First-principles data

According to r2SCAN+rVV10, ZrCl₂ (P1̄) has an elastic constant (C11) of 70.6 GPa, an elastic constant (C12) of 14.9 GPa, an elastic constant (C13) of 16.5 GPa, an elastic constant (C22) of 77.6 GPa, an elastic constant (C23) of 13.4 GPa and an elastic constant (C33) of 66.9 GPa.